Computed values

## BaCdO2 (Pnma)
r2SCANh results
calculated minimum direct band gap: 2.30 eV
density: 6.96 g/cm3
E_hull (compound itself excluded from the hull): -23 meV atom⁻¹

## La₃PbI₃(1 0 0) (No. 214)
r²SCAN results
surface formation energy: 0.36 J/m^2